Simulation summary

PET-MAD, anharmonic (SCPH), on a structure that the potential relaxed and DFT didn't run on YB3O6 (P-1), temperature: 300 finished: lowest static frequency in the superlattice at 300 K by SCPH in a learned potential = -21 cm⁻¹, static frequency of the softest mode that doubles the cell at 300 K by SCPH in a learned potential = -21 cm⁻¹, anharmonicity σ, with zero-point motion, at 300 K by SCPH in a learned potential = 0.23, temperature from which it is stable by SCPH in a learned potential = 490 K, anharmonicity σ, without zero-point motion, at 300 K by SCPH in a learned potential = 0.19
PET-MAD, anharmonic (SCPH), on a structure that the potential relaxed and DFT didn't run on hexagonal Sc3Ni5Cu7Cd3 (#186), temperature: 300 finished: lowest static frequency in the superlattice at 300 K by SCPH in a learned potential = 17 cm⁻¹, static frequency of the softest mode that doubles the cell at 300 K by SCPH in a learned potential = 82 cm⁻¹, anharmonicity σ, with zero-point motion, at 300 K by SCPH in a learned potential = 0.20, vibrational free energy at 300 K by SCPH in a learned potential = -20.0 meV per atom, anharmonicity σ, without zero-point motion, at 300 K by SCPH in a learned potential = 0.20